Calculated properties

Calculations on one excess Ag atom in niobium(IV) carbide in Fm-3m, #225 (having replaced one C by kick-out, that C pushed off its site) with r²SCAN yield a Bader charge of Ag of -0.58 e, a magnetic moment of Ag of 0 μB, a relaxation volume of 21.4 Å³, a shortest Ag-C distance of 2.19 Å and a shortest Ag-Nb distance of 2.49 Å. With r2SCAN ΔSCF, we obtain for a Si-on-Hf substitution adjacent to a Ti-on-Hf substitution in monoclinic hafnium dioxide (charge 0, atom: Ti with 6 O at 1.83 to 2.28 Å, part of the defect) (remark: such values missed their lab check, which had only other elements) a core-level Ti 2p binding-energy shift (relative to Ti on Hf's site at charge 0) of -0.15 eV, an initial-state part of the Ti 2p shift (relative to Ti on Hf's site at charge 0) of -0.23 eV and a final-state (screening) part of the Ti 2p shift (relative to Ti on Hf's site at charge 0) of 0.08 eV. Calculations on a Si atom (bonded to 4 N at 1.73 to 1.80 Å; 1.8 Å from the defect's centre; 1.2 Å into the amorphous Si3N4 from the interface at the N face (000-1) of Al0.25Ga0.75N) at an N dangling bond (backed by two Ga and one Al) (charge +1; 0.6 Å into the Al0.25Ga0.75N from the interface at the N face (000-1) of Al0.25Ga0.75N) in a stack of Si3N4 on the polar faces of Al0.25Ga0.75N with HSE06 ΔSCF (remark: atoms' shifts narrowly missed their lab check; one small model of the interface; the defect has rebonded away from its first site; the frozen core made Si's shifts 12% too large in test molecules) yield a core-level Si 2p binding-energy shift (relative to the mean line inside the amorphous Si3N4 without the defect) of 0.61 eV. Calculations on the reaction Si-Si + HCl → Si-Cl + H-Si of one molecule with one Si-Si bond in a-SiOₓ (x = 1.5, Si44O66 model) (at one 2.3 Å bond picked for a low transition state, with the attacked Si bonded to 2 O and 2 Si, and the leaving Si to 3 O and 1 Si at angles of 107°, 108° and 116° to the bond, in the product) with r2SCAN+rVV10 (remark: the glass is a bond-switching model) yield a Bader charge of the attacked Si of 2.10 e, a Bader charge of the leaving Si of 3.12 e, a Bader charge of the molecule's Cl of -0.75 e and a Bader charge of the transferred H of -0.66 e. Calculations on an O atom (bonded to 3 In and 1 Ga at 1.86 to 2.37 Å) in indium gallium oxide (amorphous, 2 In per 1 Ga) (defect-free, melt-quenched sample 8) with HSE06 on r2SCAN geometries (remark: such values missed their lab check; a learned potential made the glass) yield a quadrupole coupling C_Q of ¹⁷O of -2.69 MHz. With r2SCAN+rVV10, we obtain for the band of the O-H stretch of hydrogen-bonded OH bonded to Ga and Hf (one mode per cell) at the reacting site after the step O-HfCl3* + H2O → O-HfCl2(OH)* + HCl (earlier: HfCl4 binds at O-H and loses Cl as HCl) on amorphous InGaZnO4 surface model (OH coverage = 6.9 nm⁻²) (computational cell 1.2 nm² in area) (remark: such values missed their lab check in r2SCAN+rVV10; one small patch, and a learned potential made the glass; other bonds also changed, which the equation doesn't show; the product may have lower forms) a harmonic wavenumber of 3576 cm-1 and a harmonic wavenumber with D in place of H of 2604 cm-1. With HSE06 on r2SCAN geometries, we obtain for an In atom (neighbours O at 2.13, 2.15, 2.16 and 2.17 Å; H at 1.86 Å; nearest metal In at 3.30 Å; 1.86 Å from the defect) at an O vacancy holding one H (charge -1; as H on metal; the missing O was bonded to 4 In; nearest metals In at 2.0 Å, In at 2.4 Å, Zn at 2.6 Å, In at 2.8 Å and In at 2.8 Å) in amorphous In-Ga-Zn oxide (In:Ga:Zn = 10:1:1) (remark: such values missed their lab check, which had only other elements; a learned potential made the glass; it may ionize in a larger cell; metals trap two of the electrons, and in HSE06 such forms are almost never as stable as charge +1; includes a lasting rearrangement of the glass) a quadrupole coupling C_Q of ¹¹⁵In of 283 MHz and a field-gradient asymmetry η of 0.31. Calculations on the dissociation of adsorbed CH3OH into adsorbed CH3O and H on O-precovered Mo(110) (8.0 O atoms per nm²) (slab area 1.12 × 10⁻¹⁴ cm² per cell) with rev-vdW-DF2 (remark: this method missed its lab check on clean surfaces' barriers; any barrier to entering the layer is left out) yield an energy of the transition state relative to the gas-phase reactant of -0.29 eV. With PBEsol ΔSCF on r2SCAN+rVV10 geometries, we obtain for a surface Si atom (bonded to 4 O, and to N of the adsorbate; 1.4 Å below the adsorbate-free surface's top heavy atom) beside intact adsorbed Zr(NMe2)4 on amorphous SiO2 after drying, with 1.4 free OH/nm² and exposed, strained Si centers (at a coverage of 0.69/nm²) (remark: its lab check passed, but had no case like this; one small patch, and a learned potential made the glass; the surface is metastable, as it has a lower form) a core-level Si 2p3/2 binding energy (from the vacuum level of the adsorbate-free surface, calibrated to one measured line) of 108.70 eV and a core-level Si 2p3/2 binding-energy shift (relative to the substrate's own line) of 0.13 eV. Calculations on an ordered monolayer of the thiol C8H18S (R-SH → RS* + ½ H2, R = octyl) on bare Re(0001) (3.81 molecules per nm², 1 per cell) with r2SCAN+rVV10 on rev-vdW-DF2 geometries (remark: not checked against measurements) yield a reaction energy per molecule (from the uncoated surface and the gas, negative if favourable) of -2.93 eV and a work function of the uncoated surface of 5.19 eV. With r²SCAN, we obtain for a Cl-on-C substitution adjacent to a P-on-Si substitution in 4H-carborundum (4H polytype, charge +2, Cs symmetry, local vibrational mode: the 2nd highest of 3, mostly of atoms other than the defect's P, in a phonon gap) (remark: its lab check passed, but had no case like this) a harmonic wavenumber of 674 cm-1. Calculations on F on O's site in amorphous In-Zn oxide (In:Zn = 1:3) with HSE (remark: a learned potential made the glass; not checked against measurements; the sites that gave a value needn't be typical; some of the neutral vacancies are shallow in r2SCAN, and may ionise in a larger cell) yield a standard deviation over sites of the Fermi level, counted upwards from the conduction band minimum, at which the ion takes two electrons and parts into a neutral O vacancy and a distant ion (charge +1) of 0.17 eV. Calculations on an In atom (bonded to 7 O; 3.96 Å from the defect) at interstitial H (charge +1; as a hydroxyl; nearest metals In at 2.3 Å, In at 2.5 Å, In at 2.6 Å, Zn at 2.7 Å and In at 2.8 Å) in amorphous 3:2:1 indium-gallium-zinc oxide with LAK on r2SCAN geometries (remark: such values missed their lab check, which had only other elements; a learned potential made the glass) yield a quadrupole coupling C_Q of ¹¹⁵In of 158 MHz. With transition-state theory on RPBE with PBEsol's prefactor, we obtain for Fe/Rh(111) (single adatom, B step, triangular microfacet) (remark: the same calculation in r2SCAN+rVV10 missed its lab check on barriers) a rate per path of descending the step by a hop (25 °C) of 170 s⁻¹, a rate per path of descending the step by a hop (100 °C) of 19000 s⁻¹, a rate per path of descending the step by a hop (250 °C) of 4.1e+06 s⁻¹ and a rate per path of descending the step by a hop (400 °C) of 8.1e+07 s⁻¹. With B3LYP-D4/C-PCM, we obtain for the intermediate in the aqueous oxidation of the Si-H bond of SiF3-H by H2O2 with HF (3 further explicit waters, etchant at 1 mol/L, its parts already together, multistep oxidation; at this point: adduct) a Si-H distance (bond to the leaving group) of 1.476 Å, a Si-O distance (new bond) of 1.812 Å and an angle between the new bond and the bond to the leaving group of 82 degrees. With r²SCAN, we obtain for a N-on-O substitution adjacent to a Ga monovacancy in beta-gallia in C2/m, #12 (4 O around the Ga site (mean 1.84 Å) and 3 Ga around the O site (mean 1.87 Å), M = 0 μ_B for charge -2, 1 μ_B for charge -3) (remark: one charge is never the lowest (negative U); the pair isn't bound at some charges) a mass-weighted displacement ΔQ between the charge states (-2/-3) of 5.06 amu^½ Å and a largest displacement of an atom between the charge states (-2/-3) of 0.63 Å. Calculations on an N atom (in C11H24HfN3, which has no bond to the surface; bonded to H, 2 C and Hf; donating 2 H bonds to O) of reacted HfCp(NMe2)3 (turned into C11H24HfN3 (with H from the slab, with no bond to the surface)) on TiN(111), with a full layer of O in the places of the next N, and H on one O in three (coverage 0.62 per nm²) with r2SCAN ΔSCF on r2SCAN+rVV10 geometries (remark: not checked against measurements; an idealized termination; other products may be lower; the hole is probably overscreened in this small cell; a charge-transfer final state, so the main line may lie higher) yield a core-level N 1s binding-energy shift (relative to N bonded to 2 C and Hf in gaseous HfCp(NMe2)3, a mean over 3 such atoms, after adding the adsorbate-free surface's work function) of 2.14 eV and a final-state (screening) part of the N 1s shift (relative to N bonded to 2 C and Hf in gaseous HfCp(NMe2)3, a mean over 3 such atoms, after adding the adsorbate-free surface's work function) of -0.99 eV. Calculations on a P-on-Si substitution adjacent to an Y-on-Hf substitution in hafnon (hafnium(IV) silicate) (charge +1, spin 1/2, about Cs symmetry, nucleus: Hf with 8 O at 2.05 to 2.27 Å, 2.25 Å from the atom with the most spin) with HSE (remark: the isotropic part lacks core polarization) yield an isotropic ¹⁷⁷Hf hyperfine coupling a of -11.0 MHz and an axial ¹⁷⁷Hf hyperfine coupling b (A∥ = a + 2b) of -0.55 MHz. Calculations on vacancy-mediated migration of Sc in gold in Fm-3m, #225 (substituting for Au, as a complex with a vacant Au site) with RPBE on r2SCAN geometries (remark: the same calculation in r2SCAN missed its lab check on differences between solutes) yield an activation energy of diffusion with equilibrium vacancies of 1.13 eV and an activation energy of diffusion at a fixed vacancy concentration of 0.85 eV. With r2SCAN-D4/SMD//B3LYP-D4, we obtain for the aqueous oxidation of the Si-Ge bond of SiH2-Ge on an edge of a ten-atom cage cut from silicon and capped with H, as on a (100) face, with Si elsewhere (a cluster model of SiGe) by HO2⁻ (3 further explicit waters, etchant at 1 mol/L, multistep oxidation) (remark: this method missed its lab check; the change with temperature is unreliable; ωB97M-V's barriers for Ge and SiGe are far above those from measured etch rates) a log10 of the Eyring rate per bond in s⁻¹ (80 °C, 1 mol/L of etchant) of 5.8. With harmonic transition-state theory on r2SCAN+rVV10//rev-vdW-DF2, we obtain for the cleavage of CC(O)CHC(CF)O* into CC(O)CHC(C)O* and F* on Al/Cu-terminated η2-CuAl(001) (setting with b shortest and a longest) (remark: the same calculation in rev-vdW-DF2 missed its lab check on barriers; the surface itself rearranges) a log10 of the forward rate constant in s⁻¹ (200 °C) of 10.7, a log10 of the forward rate constant in s⁻¹ (300 °C) of 11.2, a log10 of the forward rate constant in s⁻¹ (400 °C) of 11.5 and a log10 of the backward rate constant in s⁻¹ (300 °C, per site at unit coverages) of -7.4. Calculations on a substitutional Zr impurity at a lattice site 4.6 Å beneath the (10-10) surface of Ru with r2SCAN+rVV10 on rescaled rev-vdW-DF2 geometries (remark: the same calculation in rev-vdW-DF2 missed its lab check on pure metals) yield a substitution energy (Zr taken from solid Zr, Ru returned to solid Ru) of -0.43 eV. Calculations on the protonolysis reaction NbCl2F3(g) + HCl(g) → NbCl3F2(g) + HF(g) with transition-state theory with Eckart tunneling on CCSD(T)//ωB97X-D3(BJ) (remark: the same calculation in ωB97M-V missed its lab check on rates; its basis overbinds saddles with such heavy atoms, so the barrier is probably too low) yield a log10 of the rate constant in cm³ molecule⁻¹ s⁻¹ (100 °C, high-pressure limit) of -17.4, a log10 of the rate constant in cm³ molecule⁻¹ s⁻¹ (200 °C, high-pressure limit) of -16.5, a log10 of the rate constant in cm³ molecule⁻¹ s⁻¹ (300 °C, high-pressure limit) of -16.0 and a log10 of the rate constant in cm³ molecule⁻¹ s⁻¹ (400 °C, high-pressure limit) of -15.5. With r²SCAN, we obtain for an In atom (bonded to 5 O; to 6 O without the defect; 2.49 Å from the defect) at an O vacancy (charge 0; the missing O was bonded to 1 In and 2 Ga; nearest metals Ga at 1.6 Å, Ga at 1.8 Å, In at 2.5 Å, Ga at 3.0 Å and Zn at 3.2 Å) in amorphous 1:3:2 indium-gallium-zinc oxide (remark: such values missed their lab check, which had only other elements; a learned potential made the glass) a quadrupole coupling C_Q of ¹¹⁵In of -371 MHz and a field-gradient asymmetry η of 0.52. With DFT-LDA, we obtain for the 8-formula-unit perovskite SrZrO3 cell containing 2 Sc in place of Zr and 1 vacant O site (lowest-energy config. found, stress = 0, SG Pm, pseudocubic a ≤ b ≤ c, single domain, 0 K, const. strain) (remark: the same calculation in r2SCAN+rVV10 missed its lab check) a mean static permittivity of 27.8, a static permittivity along a of 30.4, a static permittivity along b of 26.3 and a static permittivity along c of 26.5. Calculations on a Ge vacancy near the interface of SiO2 on Si0.5Ge0.5(001) strained to Si (3.7 Å into the Si0.5Ge0.5 from interface 1, at a site bonded to 1 Ge + 3 Si) with r²SCAN (remark: one site in one model; the same calculation in HSE06 missed its lab check) yield an effective correlation energy U (charge -1) of 0.20 eV. Calculations on an intermediate of the gas-phase protolysis Pt(acac)2 + (CH3)3CNH2 → Pt((CH3)3CNH)(acac) + Hacac (singlet, whose only reacting bonds are the old H-N and the new Pt-N, off the path; Hacac: acetylacetone (enol), acac: acetylacetonate) with ωB97X-D3(BJ) yield a H-O distance (bond that the reaction forms) of 1.94 Å and a H-O Mayer bond order (bond that the reaction forms) of 0.08. Calculations on a P-on-Se substitution in zinc-blende ZnSe (most stable geometry for each charge state) with HSE (remark: not checked against measurements) yield a relaxation volume (charge +1, Fermi level at the valence band top) of 16.8 Å³, a relaxation volume (charge +1, Fermi level at the conduction band bottom) of 28.3 Å³, a slope of the formation energy with tensile biaxial strain in the (001) plane (charge +1, Fermi level at the valence band top, minimum over orientations) of -95 meV/%, a slope of the formation energy with tensile biaxial strain in the (001) plane (charge +1, Fermi level at the valence band top, maximum over orientations) of 25 meV/%, a slope of the formation energy with tensile strain under uniaxial stress along [110] (charge +1, Fermi level at the valence band top, minimum over orientations) of -54 meV/% and a slope of the formation energy with tensile strain under uniaxial stress along [110] (charge +1, Fermi level at the valence band top, maximum over orientations) of 35 meV/%. With ωB97X-D3(BJ), we obtain for the gas-phase ligand exchange WH2Br3 + AlH3 → WH3Br2 + AlH2Br an activation entropy at 298 K and 1 bar (from separated reactants, doublet path) of -172.7 J/(mol K) and a zero-point contribution to the activation enthalpy (from separated reactants, doublet path) of 16.2 kJ/mol. With B3LYP-D4/C-PCM, we obtain for the transition state in the aqueous cleavage of the Hf-O bond of Hf(OH)3-OAl(OH)2(H2O) (a cluster model of doped or mixed HfO2) by HCl (3 further explicit waters, etchant at 1 mol/L, its parts already together, direct path with no adduct; at this point: Hf-Cl forms and Hf-O breaks) a Hf-O distance (bond to the leaving group) of 2.897 Å, a magnitude of the imaginary frequency of 95 cm-1, a Hf-Cl distance (forming bond) of 2.781 Å and an angle between the forming bond and the bond to the leaving group of 132 degrees. With r2SCAN ΔSCF on r2SCAN+rVV10 geometries, we obtain for a C atom (in C3H8N; bonded to 2 H, N and C) of reacted Ti(NEtMe)4 (split into C9H24N3Ti (on Si and Ti) and C3H8N (on Ti)) on bare TiSi2 (001) substrate (C54 phase) (at a coverage of 0.64/nm²) (remark: not checked against measurements; the thin slab distorts; the surface is metastable, as it has a lower form; other products may be lower) a core-level C 1s binding-energy shift (relative to C bonded to 2 H, N and C in gaseous Ti(NEtMe)4, after adding the adsorbate-free surface's work function) of -1.50 eV, an initial-state part of the C 1s shift (relative to C bonded to 2 H, N and C in gaseous Ti(NEtMe)4, after adding the adsorbate-free surface's work function) of 0.41 eV and a final-state (screening) part of the C 1s shift (relative to C bonded to 2 H, N and C in gaseous Ti(NEtMe)4, after adding the adsorbate-free surface's work function) of -1.91 eV. With RPBE on r2SCAN geometries, we obtain for In solute in tantalum(III) nitride in P-62m, #189 (element-rich limits at μi = μi(pure element) or where a vacancy formation energy reaches zero, other compounds neglected) (remark: not checked against measurements; may not be converged with the cell's size; this route is in doubt) an equilibrium activation energy of diffusion as an interstitial, from its most stable site (Ta-rich) of 10.13 eV and an equilibrium activation energy of diffusion as an interstitial, from its most stable site (N-rich) of 12.09 eV.